Computed values

| Crystal | Space group | System | Theory | Remark | Result |
|---|---|---|---|---|---|
| CuSc3O5 | Pbam | - | r²SCAN+U | - | D_calc 4.54 g/cc |
| AgGa3Sb2Te2 | P-4m2 | temperature: 300 | Boltzmann equation in r²SCAN+rVV10 | - | κ_l,avg (300 K, phonon BTE, r2SCAN) 2.94 W/(m K); lowest directional κ_L at 300 K (r2SCAN+vdW) 1.38 W/(m K); κ_L,max/κ_L,min (r2SCAN+vdW, 300 K) 2.7; average frequency-normalised phonon broadening at 300 K from r2SCAN including dispersion interactions 2.1 %; fractional contribution of intermode tunnelling to κ_ph at T = 300 K from the phonon Boltzmann equation in r2SCAN 2.80 % |
| Hf2Ni2GaAs | I-42d | - | r2SCAN meta-GGA | - | average volume per atom 16.5 Å3/atom |
| ZnTaNbO6 | Pbcn | - | HSE06 hybrid DFT | without LO-TO splitting | top zone-centre optical mode 911 1/cm |
| YZrN2 | P63/mmc | - | r²SCAN+rVV10, for the best-conducting or the mean polarisation | above a zero of ε1 at 1.25 eV that is too damped to count | first plasmon energy E_p (best-conducting or mean polarisation) 14.00 eV |
| Ag2Ru3Te6S | Pmn21 | - | r²SCAN+rVV10 | - | total magnetic moment per atom 0.00 μB per atom |
| Ca2ScTaO6 | P-1 | - | r2SCAN meta-GGA | - | ΔE_f -3.46 eV/atom |
| barium platinate | P63cm | temperature: 300 | r2SCAN meta-GGA | - | largest eigenvalue of κ_lat (r2SCAN, phonon BTE, T = 300 K) 22.50 W/(m K); lattice contribution to the thermal conductivity at 300 K (directional average, single isotope per element, r2SCAN + BTE) 10.14 W/(m K); r2SCAN BTE 4ph share of heat-carrying phonon scattering at T = 300 K 4.8 %; Λ at κ_cum/κ_L = 0.5 (r2SCAN phonon BTE, 300 K) 29.8 nm; phononic thermal conductivity κ_ph parallel to the crystallographic a axis at 300 K from the BTE at the r2SCAN level 1.88 W/(m K); BTE-calculated b-direction phonon thermal conductivity κ_ph at 300 K in r2SCAN 1.88 W/(m K) |
| Mg4VO5 | P-3m1 | - | r²SCAN+U | - | ΔE_f -2.81 eV/atom |
| InSiAs | Imm2 | - | r²SCAN+rVV10 | - | largest eigenvalue of κ_lat (r2SCAN, phonon BTE, T = 300 K) 22.25 W/(m K) |
| Mg2RuIrO6 | R3 | - | r2SCAN meta-GGA | - | ΔE_f -1.75 eV/atom |
| Ca4ZnSi7 | P-6m2 | - | anisotropic Eliashberg theory in PBEsol | - | anisotropic Eliashberg T_c 6.5 K |
| DyLu3Hg4 | Im-3m | - | PBEsol with Hubbard-I f levels | - | calculated Hubbard-I band gap, where it vanishes or is determined by a 4f level 0.00 eV |
| Pb2Se11 | P21 | - | r²SCAN+rVV10 | - | D_calc 5.84 g/cc; energy relative to the most stable decomposition products 24 meV per atom; cohesive energy of the solid 2.95 eV/atom |
| ordered Mg0.75Zn0.25S | P-43m | temperature: 300 | r2SCAN meta-GGA | - | lattice contribution to the c-axis thermal conductivity at 300 K from Boltzmann transport theory at the r2SCAN level 17.63 W/(m K) |
| K3In3Ge12Si8 | Pm-3n | temperature: 300 | Boltzmann equation in PET-MAD, on a structure that the potential relaxed and DFT didn't | - | ratio of coherences' conductivity κ_C to total lattice thermal conductivity at 300 K (Boltzmann equation, machine-learned force field) 6.63 %; 4ph share of the total scattering rate of heat-carrying phonons at 300 K (phonon BTE with an ML potential) 16.0 %; phonon mean free path at 50% cumulative lattice thermal conductivity at 300 K (BTE, machine-learning potential) 55.5 nm; aa component of the lattice thermal conductivity tensor at 300 K (phonon Boltzmann equation, ML interatomic potential) 2.90 W/(m K); lattice contribution to the thermal conductivity along b at 300 K (Boltzmann transport, ML interatomic potential) 2.90 W/(m K); c-axis lattice thermal conductivity at 300 K from the Boltzmann transport equation with a machine-learned potential 2.90 W/(m K) |
| Na3Li3As2 | P21/m | - | r2SCAN meta-GGA | - | average volume per atom 20.2 Å3/atom |
| Li2PtAl3O6 | P63/mmc | - | r2SCAN meta-GGA | - | D_calc 6.08 g/cc; energy relative to the most stable decomposition products 10 meV per atom; cohesive energy of the solid 5.77 eV/atom; density of states at the Fermi energy 0.04 per eV per atom |
| Ca3YO4 | R-3m | (01-15) face | r2SCAN meta-GGA | - | surface energy 0.89 J m-2 |
| BaBiO2I | I41/amd | - | Meep, on r²SCAN with the gap of HSE06 | - | WGP ER (λ = 193 nm) 35.5 dB; WGP transmission T (λ = 193 nm) 22 % |
| In2Al3BiSb4 | R3m | wavelength: 980, thickness: 1000, diameter: 20, bias: 1, gap: HSE06, bands: hse06, electron mobility: 3200, hole mobility: 50 | a device simulation on DFT inputs | with an input set by hand | electron mobility (μ_e) in the PD 3200.0 cm²/Vs; hole drift mobility in the photodiode 50.0 cm²/Vs |
| Li4PbBi3 | I4/mmm | - | DFT (PBEsol) | - | ΔE_f -0.38 eV/atom |
| AlSnGeSb | R3m | - | HSE06 hybrid DFT | - | calculated minimum direct band gap 0.71 eV |
| MgCo2O4 | Pnma | - | r2SCAN meta-GGA | - | shear modulus G 122 GPa; E-modulus 312 GPa |